formula	symmetry	theory	energy of mixing from Rb2KAs and Rb2KP in the P63/mmc structure [meV/atom]
As3K4PRb8	Imm2	r2SCAN	0.626
AsK4P3Rb8	Imm2	SG4	0.694